Within r2SCAN+rVV10//rev-vdW-DF2, HBr(ads) → Br(ads) + H(ads) on Mo(110) with 6.2 Br atoms per nm² preadsorbed (A = 1.12 nm²) (remark: the same calculation in rev-vdW-DF2 missed its lab check on clean surfaces' barriers; any barrier to entering the layer is left out; the saddle is mainly another motion than the bond's breaking) is found to have a transition-state level on the energy profile, with the gas-phase reactant as zero of -0.45 eV.
CH3OH* → CH2OH* + H* on Rh(111) precovered with 3.0 CH2CHCH2/nm² (A = 1.01 nm²) was studied in r2SCAN+rVV10//rev-vdW-DF2 (remark: the same calculation in rev-vdW-DF2 missed its lab check on clean surfaces' barriers; any barrier to entering the layer is left out; the slab's lower magnetic state isn't used), where its transition-state level on the energy profile, with the gas-phase reactant as zero equals 0.04 eV.
the acac-release step SiH3OC(CH3)(CHC(CH3)(O))* ⟶ acac* + SiH3* at the Cu(111) surface (acac: acetylacetonate) was studied in optB88-vdW//rev-vdW-DF2 (remark: the same calculation in rev-vdW-DF2 missed its lab check; it probably has a faster way to split), where its transition-state level on the energy profile, with the gas-phase reactant as zero equals -0.16 eV.
Within RPBE//rev-vdW-DF2, the splitting of Al(CH3)2Cl* into Al(CH3)Cl* and CH3* on the aluminum-terminated (001) face of theta-CuAl2 already bearing 2.2 acetylacetonate groups per square nanometer (1.83 nm² cell, acac: acetylacetonate) (remark: the layer has a lower arrangement that the search missed; the surface itself rearranges; any barrier to entering the layer is left out) is found to have a transition-state level on the energy profile, with the gas-phase reactant as zero of 1.29 eV.